Computed values

1. Ce2Si7 (Cmmm), (110) surface, 17.1 Å film: DFT (PBEsol) work function 4.30 eV
2. Ni2AuSn2 (#156), (11-20)-oriented surface, 6.4 Å film: HSE12+SOC (remark: doubtful: it includes the strain energy of another functional's geometry) surface energy 1.13 J/m2
3. Co2Pt5Ni5 (#12), neutral interstitial nitrogen atom, 36-atom cell: optPBE-vdW (remark: doubtful) net spin moment of the cell 22.78 μB
4. ordered AlP0.125As0.625Sb0.25 (#6), neutral aluminum self-interstitial, 48-atom cell: LAK (remark: doubtful) net spin moment of the cell 0.250 μB, largest spin moment on one atom 0.011 μB
5. Ir2Si (#62), (010)-oriented surface, 6.0 Å film: hybrid DFT (HSE06) calculated band gap 0.00 eV
6. CaLaGaSi (#38), tin substituting for silicon, 1 in 7: DFT (LDA) (remark: doubtful: it includes the strain energy of another functional's geometry) substitution energy -0.05 eV
7. wolframite-type NiMoO4 (#13), gallium substituting for nickel, 1 in 4: DFT (LDA) (remark: not the ground state) net spin moment of the cell 5 μB, largest spin moment on one atom 1.347 μB
8. Ga6Al2N5P3 (#6), neutral gallium vacancy (site 2 of 6), 32-atom cell: DFT (r2SCAN) (remark: doubtful: the moment doesn't fit the electron count, so bands are partly filled on this k-mesh) net spin moment of the cell 1.585 μB, largest spin moment on one atom 0.426 μB
9. Li2TlMnBr6 (P-1), (100) surface, 15.6 Å film: DFT (LDA) (remark: doubtful: the cells may differ in a second way, such as a distortion that only some of them made, so their differences needn't come from the stated change) electron affinity 6.10 eV
10. LaAuCu4 (F-43m), Ag substituting for Au, 1 in 4: PET-OMat-S (machine-learned potential) substitution energy 0.64 eV
11. Si2Te, neutral silicon vacancy (next to 2 Si and 2 Te) in a sheet, 24-atom cell: hybrid DFT (HSE06) calculated gap between filled and empty levels 0.000 eV
12. ordered LaIn0.5Ga0.5 (#225), (110)-oriented surface, 8.1 Å film: DFT (r2SCAN) mean distance to the nearest neighbour 3.277 Å, distance between the film's outermost nuclei 6.109 Å, shortest distance between two atoms 3.224 Å
13. La3RhPt2In3 (#189): DFT (r2SCAN) lattice constant a 7.783 Å, lattice constant c 4.087 Å, density 9.713 g/cm³, mean distance to the nearest neighbour 2.942 Å, shortest distance between two atoms 2.779 Å
14. ordered CdS0.2Se0.2Te0.6 (#8), neutral sulfur-on-tellurium antisite (site 1 of 3), 30-atom cell: DFT (r2SCAN) mean outward shift of the defect site's first shell of neighbours -0.218 Å, largest shift of a host atom 0.228 Å
15. ordered Sn0.5Ge0.5Bi2Te4, 2D sheet: r²SCAN+SOC ionization potential 4.98 eV
16. Ir5Pd (#164), (10-10)-oriented surface, 7.0 Å film: BLYP work function 4.74 eV